Computed values

revPBE gives TaNbP2 in Imm2 (remark: doubtful: it includes the strain energy of another functional's geometry) a ΔE relative to the C2 configuration of -0.586 meV atom⁻¹. PET-OMat-S (machine-learned potential) predicts that TaNb3P4 in P1 (Cm order) has a ΔE relative to the C2 configuration of -0.647 meV atom⁻¹.